Simulation summary

Ni4GaAl3 (space group P4/mmm) | r2SCAN | avg. Bader charge (Ni) -1.48 e | avg. Bader charge (Ga) 0.28 e | avg. Bader charge (Al) 1.88 e
Ti5Ga2As (space group Amm2) | r2SCAN | avg. Bader charge (Ti) 1.06 e | avg. Bader charge (Ga) -1.73 e | avg. Bader charge (As) -1.86 e
C10H16B2Cl6P2 (space group Cmc21) | r²SCAN+rVV10 | avg. Bader charge (C) -0.44 e | avg. Bader charge (H) 0.09 e | avg. Bader charge (B) 1.75 e | avg. Bader charge (P) 1.90 e | avg. Bader charge (Cl) -0.72 e
PdF4 (space group P2/c) | r²SCAN+rVV10 | avg. Bader charge (Pd) 1.85 e | avg. Bader charge (F) -0.46 e
Rb2RhTe3O12 (space group R-3m) | r2SCAN | avg. Bader charge (Rb) 0.91 e | avg. Bader charge (Rh) 1.76 e | avg. Bader charge (Te) 3.46 e | avg. Bader charge (O) -1.16 e
La7Rh4Ir (space group Cm) | r2SCAN | avg. Bader charge (La) 1.24 e | avg. Bader charge (Rh) -1.70 e | avg. Bader charge (Ir) -1.86 e
Ti2TaPd (space group P4/mmm) | r2SCAN | avg. Bader charge (Ti) 1.11 e | avg. Bader charge (Ta) -0.81 e | avg. Bader charge (Pd) -1.40 e
MgMn4Rh5 (space group P4/mmm) | r2SCAN | avg. Bader charge (Mg) 1.58 e | avg. Bader charge (Mn) 0.82 e | avg. Bader charge (Rh) -0.97 e
TaRhSn (space group F-43m) | r2SCAN | avg. Bader charge (Ta) 1.38 e | avg. Bader charge (Rh) -1.52 e | avg. Bader charge (Sn) 0.14 e
Mn2NbSi (space group Fm-3m) | r2SCAN | avg. Bader charge (Mn) 0.16 e | avg. Bader charge (Nb) 0.58 e | avg. Bader charge (Si) -0.89 e
Ca2RhAu (space group P4/mmm) | r2SCAN | avg. Bader charge (Ca) 1.33 e | avg. Bader charge (Rh) -1.39 e | avg. Bader charge (Au) -1.27 e
Y2ScCu4Si4 (space group Immm) | r2SCAN | avg. Bader charge (Y) 1.65 e | avg. Bader charge (Sc) 1.57 e | avg. Bader charge (Cu) -0.35 e | avg. Bader charge (Si) -0.87 e
ZrTi2CuN (space group P4/mmm) | r2SCAN | avg. Bader charge (Zr) 1.44 e | avg. Bader charge (Ti) 1.17 e | avg. Bader charge (Cu) -1.68 e | avg. Bader charge (N) -2.10 e
Ba2LaCu2TaO8 (space group P4/mmm) | r2SCAN | avg. Bader charge (Ba) 1.59 e | avg. Bader charge (La) 2.12 e | avg. Bader charge (Cu) 1.08 e | avg. Bader charge (Ta) 3.00 e | avg. Bader charge (O) -1.31 e
ZrNiAu (space group I4mm) | r2SCAN | avg. Bader charge (Zr) 1.70 e | avg. Bader charge (Ni) -0.57 e | avg. Bader charge (Au) -1.13 e
Ni2SnBi (space group Pmmn) | r2SCAN | avg. Bader charge (Ni) -0.31 e | avg. Bader charge (Sn) 0.43 e | avg. Bader charge (Bi) 0.19 e
BaAu10In2 (space group Fmmm) | r2SCAN | avg. Bader charge (Ba) 1.40 e | avg. Bader charge (Au) -0.29 e | avg. Bader charge (In) 0.75 e
CaLaMg4 (space group Imm2) | r2SCAN | avg. Bader charge (Ca) 1.29 e | avg. Bader charge (La) 0.89 e | avg. Bader charge (Mg) -0.54 e
Y2Pt2Au (space group P4/mbm) | r2SCAN | avg. Bader charge (Y) 1.82 e | avg. Bader charge (Pt) -1.44 e | avg. Bader charge (Au) -0.76 e
Ti2MoSn (space group P4/mmm) | r2SCAN | avg. Bader charge (Ti) 1.06 e | avg. Bader charge (Mo) -1.07 e | avg. Bader charge (Sn) -1.05 e
La3TiO4Cl5 (space group Pnma) | r2SCAN | avg. Bader charge (La) 2.18 e | avg. Bader charge (Ti) 2.30 e | avg. Bader charge (O) -1.26 e | avg. Bader charge (Cl) -0.76 e
TiRuSn (space group Pnma) | r2SCAN | avg. Bader charge (Ti) 1.22 e | avg. Bader charge (Ru) -1.18 e | avg. Bader charge (Sn) -0.04 e
NbSe3 (space group Cmcm) | r²SCAN+rVV10 | avg. Bader charge (Nb) 1.66 e | avg. Bader charge (Se) -0.55 e
Zr2CN (space group P4/mmm) | r2SCAN | avg. Bader charge (Zr) 2.02 e | avg. Bader charge (C) -2.11 e | avg. Bader charge (N) -1.92 e
Ca10(AsO4)6Se (space group P-3) | r2SCAN | avg. Bader charge (Ca) 1.64 e | avg. Bader charge (As) 2.80 e | avg. Bader charge (O) -1.32 e | avg. Bader charge (Se) -1.48 e
KNaSc2Cl8 (space group P2/m) | r²SCAN+rVV10 | avg. Bader charge (K) 0.85 e | avg. Bader charge (Na) 0.89 e | avg. Bader charge (Sc) 2.03 e | avg. Bader charge (Cl) -0.73 e
K2BeSnS4 (space group I-4) | r²SCAN+rVV10 | avg. Bader charge (K) 0.82 e | avg. Bader charge (Be) 1.68 e | avg. Bader charge (Sn) 1.54 e | avg. Bader charge (S) -1.22 e
PdPt4Zn2 (space group R-3m) | r2SCAN | avg. Bader charge (Pd) 0.05 e | avg. Bader charge (Pt) -0.33 e | avg. Bader charge (Zn) 0.64 e
Ba2Pd2Ag (space group Immm) | r2SCAN | avg. Bader charge (Ba) 1.17 e | avg. Bader charge (Pd) -0.90 e | avg. Bader charge (Ag) -0.53 e
AgZn6Al2 (space group C2/m) | r2SCAN | avg. Bader charge (Ag) -1.07 e | avg. Bader charge (Zn) -0.19 e | avg. Bader charge (Al) 1.10 e
columbite-type MgV2O6 (space group Pbcn) | r2SCAN | avg. Bader charge (Mg) 1.78 e | avg. Bader charge (V) 2.35 e | avg. Bader charge (O) -1.08 e
Sc2ZrRh3Ge3 (space group Amm2) | r2SCAN | avg. Bader charge (Sc) 1.60 e | avg. Bader charge (Zr) 1.65 e | avg. Bader charge (Rh) -0.89 e | avg. Bader charge (Ge) -0.73 e